Calculated properties

According to r2SCAN meta-GGA, Sr₂MgAg in P4/mmm has a bare intraband plasma frequency ħω_p of 4.68 eV, a lowest principal unscreened plasma frequency of 4.48 eV, a lowest-energy plasmon of 7.00 eV, a plasmonic FOM (−Re ε/Im ε) at 633 nm of 0.02, a fraction of incident sunlight absorbed by an opaque specimen of 35 % and a T_lum (film thickness 10 nm) of 38 %.

At the r²SCAN+rVV10 level, C₁₄H₂₈N₂O₈ in P1̄ shows a number of electrons in occupied 2p states per C atom of 2.7, a mean energy of the filled carbon 2p states measured from the valence band edge of -4.86 eV, a number of electrons in occupied 1s states per H atom of 0.7, a mean energy of the filled hydrogen 1s states measured from the valence band edge of -5.16 eV, a number of electrons in occupied 2p states per O atom of 4.7 and a mean energy of the filled oxygen 2p states measured from the valence band edge of -2.91 eV.

According to r2SCAN meta-GGA, Sc2CrFeSi2C in Cm has a DOS at EF of 0.42 per eV per atom.

At the r²SCAN+rVV10 level, C₁₂H₈CoN₂O₆ in C2/c shows an elastic constant C11 of 30.6 GPa, an elastic constant C12 of 20.6 GPa, an elastic constant C13 of 18.5 GPa, an elastic constant C22 of 90.5 GPa, an elastic constant C23 of 17.1 GPa and an elastic constant C33 of 27.6 GPa.

According to r²SCAN+rVV10, KNa2Mg2H7 in I4/mmm has a me* in the ab plane of 0.47 m_0 and a conduction-band effective mass along c of 0.52 m_0.

At the r²SCAN+rVV10 level, Ca3Y3MgSe8 in R-3m shows an interband part of Im ε(ω) at a photon energy of 0.5 eV of 0.11, an interband part of Im ε(ω) at a photon energy of 0.75 eV of 0.03, an interband part of Im ε(ω) at a photon energy of 1 eV of 0.01, an interband part of Im ε(ω) at a photon energy of 1.25 eV of 0.23, an interband part of Im ε(ω) at a photon energy of 1.5 eV of 0.74 and an interband part of Im ε(ω) at a photon energy of 2 eV of 0.13.

At the r2SCAN meta-GGA level, SrPd4Ga8 in I4/mmm shows a Pd NQCC (absolute value) of 60.8 MHz and a maximum palladium nuclear quadrupole resonance (NQR) frequency of 17.9 MHz.

According to r2SCAN meta-GGA, Co13Ni2 in P-1 has a number of electrons in occupied 3d states per Co atom of 7.7, an occupied Co 3d band center relative to the Fermi level of -3.29 eV, a number of electrons in occupied 3d states per Ni atom of 8.8 and an occupied Ni 3d band center relative to the Fermi level of -2.39 eV.